* thermal ALD of Mo on Mo(110) from MoO2Cl2, then B2H6, doses: 10 Pa for 2 s then 100 Pa for 10 s, with 5 s purges: a mean-field microkinetic model on rev-vdW-DF2 (worse than guessing on published processes) (remark: this model missed its lab check; saturation is unsure, as dense layers rebuild the surface; no growth of Mo, with solid MoB2 favoured; that may be false, as this functional puts deposition too far uphill; not yet steady) net areal density of Mo atoms added per cycle at 100 °C 0.00 atoms/nm²